Formula, Symmetry, Case, Functional, Remark, Result
AlBN2, R3m, "+1.5% uniaxial strain along [0001], other dimensions held", PBEsol, -, "calculated direct gap Eg,dir 3.586 eV"
InGa3P3Sb, P3m1, -, HSE06, -, volume 23.7 Å³/atom
Pt2CuZn, Fm-3m, -, HSE06, -, electronic density of states near the Fermi level (within about 0.2 eV) 0.124 states/eV per atom
PtNiCoAl3, P4mm, -, r2SCAN-L, -, electronic density of states near the Fermi level (within about 0.2 eV) 0.486 states/eV per atom
In2AlP2Bi, P-3m1, -, MS0, -, volume 22.1 Å³/atom
TiTaMo2, Pmmm, -, HSE06, -, calculated electronic band gap 0.00 eV
Ta2RhPd, P4/mmm, -, PBEsol, without LO-TO splitting, top zone-centre optical mode 200 cm⁻¹
PdPt2Te3Se3, R3, -, MACE-MPA-0 (machine-learned potential), -, enthalpy of formation -0.38 eV per atom
Cu2CdGeS3Te, Cm, -, PBEsol, -, enthalpy of formation -0.34 eV per atom
HfNb2Au, P4/mmm, -, HISS, -, lowest zone-center optical phonon frequency (negative if imaginary) 77.77 cm⁻¹
Ta10NiIr, P-1, -, r²SCAN, -, volume 17.1 Å³/atom
GaSn, C2/m, -, HSE06, doubtful: it relaxed to a cell whose proportions differ from the given one's by over 8%, volume 23.5 Å³/atom
AgSbSn, Amm2, -, r2SCAN+SOC, -, enthalpy of formation 0.16 eV per atom
In2TlAl2Sb5, Imm2, -, PET-OMat-S (machine-learned potential), without LO-TO splitting, top zone-centre optical mode 292 cm⁻¹
Sr2Pt2Al, Immm, -, HSE06, -, electronic density of states near the Fermi level (within about 0.2 eV) 0.300 states/eV per atom
Ta3Tl, P4/mmm, -, vdW-DF3-opt1, -, electronic density of states near the Fermi level (within about 0.2 eV) 0.522 states/eV per atom; average band velocity magnitude at EF 3.705 10⁵ m/s
CaSnSeTe, Pmm2, -, LAK, doubtful: it includes the strain energy of another functional's geometry, enthalpy of formation -1.06 eV per atom
Cu2ZrSTe2, C2/m, -, AM05, -, calculated electronic band gap 0.19 eV
Ru2CoCu, R-3m, -, r²SCAN, -, lowest zone-center optical phonon frequency (negative if imaginary) 85.60 cm⁻¹
Ca2RhNiZn, Imm2, -, PET-OMat-S (machine-learned potential), without LO-TO splitting, top zone-centre optical mode 210 cm⁻¹
L12 Pd3Sn, -, -, LDA, -, lowest zone-center optical phonon frequency (negative if imaginary) 116.4 cm⁻¹
Y3SbTe2, Immm, -, MACE-MPA-0 (machine-learned potential), -, Hill shear modulus 26.85 GPa; VRH Young's modulus 69.63 GPa; VRH Poisson's ratio 0.297; polycrystalline longitudinal sound velocity 3.934 km/s; polycrystalline shear wave velocity 2.115 km/s; Debye temperature (elastic) 227.1 K
Ti2Ru3Al, P4/mmm, -, HSE12s+SOC, -, volume 13.8 Å³/atom
Hf2TaW2N5, P3m1, on the lattice of Ti2TaW2N5, HSE06, -, electronic density of states near the Fermi level (within about 0.2 eV) 0.194 states/eV per atom
Mg2ClI3, Pm, -, PET-OMAD-S+D3(BJ) (machine-learned potential), -, volume 28.9 Å³/atom
HfZrTaNb5S12, P1, -, TM, -, volume 20.7 Å³/atom
Mg2AsPS6, R3, -, MACE-MPA-0+D3(BJ) (machine-learned potential), -, lowest zone-center optical phonon frequency (negative if imaginary) 99.63 cm⁻¹
germanium disulfide, I-42d, "+2.4% biaxial strain in the (110) plane, other dimensions held", r²SCAN, -, lowest zone-center optical phonon frequency (negative if imaginary) 93.73 cm⁻¹
AuAg3, Pmm2, -, LDA, -, volume 16.2 Å³/atom
TiNbVBi, I4/mmm, -, MGGAC, -, electronic density of states near the Fermi level (within about 0.2 eV) 0.705 states/eV per atom
Sn3Si4C3, R3m, +2% biaxial strain in the (0001) plane, LDA, -, calculated electronic band gap 0.00 eV
Cs2CdGeCl6, Fm-3m, -, vdW-DF3-opt2, without LO-TO splitting, top zone-centre optical mode 270 cm⁻¹